Within rev-vdW-DF2, the band of the Si-O stretch of OH bonded to Si (the higher in wavenumber of 2 such; one mode per cell) at the reacting site after the step O-H* + Hf(MeCp)2Me(OMe) → O-Hf(MeCp)Me(OMe)* + MeCpH on α-cristobalite SiO2(101) with 4.9 single silanols per nm² (1.6 nm² cell) (remark: such values missed their lab check in r2SCAN+rVV10; the product may have lower forms) is found to have a harmonic wavenumber of 928 cm^-1.

Within r2SCAN+rVV10, the band of the skeletal bend at N bonded to two C and two Ru (mixed with the rock of CH3 bonded to N; skeletal bend at N bonded to two C, Ru and Ti; the higher in wavenumber of 2 such; 2 modes per cell) at the reacting site after the step Ti(NMe2)4 → Ti(NMe2)3* + NMe2* on bare Ru(0001) (1.0 nm² cell) (remark: such values missed their lab check in r2SCAN+rVV10; the product may have lower forms) is found to have a harmonic band position averaged over modes with intensities as weights of 524 cm^-1 and a harmonic frequency ω of the deuterated analog (D for H) of 453 cm^-1.

Within r²SCAN, Mg on Ga's site next to Si on Ga's site in wurtzite GaN in P63mc (charge 0, C1 symmetry, local vibrational mode: the 2nd highest of 9, mainly a stretch of N-Si) (remark: may lie within the host's longitudinal optical band) is found to have a harmonic wavenumber of 774 cm^-1, an ω_harm (defect ²⁸Si → ³⁰Si) of 771 cm^-1 and a harmonic LVM frequency for ¹⁵N instead of ¹⁴N at one nitrogen located 1.78 Å from the defect silicon of 760 cm^-1.

Within r2SCAN+rVV10, the band of the symmetric N-C stretch of CH2 bonded to C and N (mixed with the antisymmetric Hf-N stretch of N bonded to two C and Hf; skeletal bend at N bonded to two C and Hf; the lower in wavenumber of 2 such; one mode per cell) at the reacting site after the step Si-H* + Hf(NEt2)4 → Si-Hf(NEt2)3* + HNEt2 on Si(100)-(2×1):H with one H bonded to each Si of every dimer (1.2 nm² per periodic cell) (remark: the product may have lower forms) is found to have a harmonic wavenumber of 568 cm^-1 and a harmonic frequency ω of the deuterated analog (D for H) of 500 cm^-1.

The band of the bend of OH bonded to In and Zn (the lower in wavenumber of 2 such; one mode per cell) at the reacting site before the step O-H* + O-SiH2(NHtBu)* → (O)2SiH2* + tBuNH2 (earlier: SiH2(NHtBu)2 binds at O-H and loses NHtBu as tBuNH2) on a-InGaZnO4 (6.9 OH/nm²) (1.2 nm² per periodic cell) was studied in r2SCAN+rVV10 (remark: such values missed their lab check in r2SCAN+rVV10; one small patch, and a learned potential made the glass; less sure, as it couples to atoms that were held), where its harmonic wavenumber equals 628 cm^-1 and its harmonic frequency ω of the deuterated analog (D for H) equals 466 cm^-1.

Within r2SCAN+rVV10, the band of the symmetric C-H stretch of CH3 bonded to C (2 modes per cell) at the reacting site after the step SiH3(NiPr2) → SiH3* + NiPr2* on pristine Mo(110) slab (1.1 nm² per periodic cell) (remark: such values missed their lab check in r2SCAN+rVV10; the product may have lower forms) is found to have a harmonic band position averaged over modes with intensities as weights of 3020 cm^-1, a Morse-estimated fundamental ν01 of 2891 cm^-1 and a harmonic frequency ω of the deuterated analog (D for H) of 2169 cm^-1.

A Si-on-In substitution paired with a Zn-on-Ga substitution in CuAu-type In0.5Ga0.5As (In and Ga in alternate (001) planes (the real alloy is mostly random), charge 0, C1 symmetry, local vibrational mode: the 3rd highest of 3) was studied in RPBE at r2SCAN's lattice, where its ω_harm (64-site cell, 1 k-point) equals 352 cm^-1.

Within r²SCAN, a N-on-O substitution paired with a N-on-O substitution in hexagonal La2O3 in P-3m1 (charge +4, at a 4-fold site of O, Ci but nearly C2h symmetry, local vibrational mode: the only one, mainly a stretch of N-N) (remark: its lab check passed, but had no case like this) is found to have a harmonic wavenumber of 2251 cm^-1 and a harmonic frequency with ¹⁵N substituted for ¹⁴N at both N atoms of the defect of 2175 cm^-1.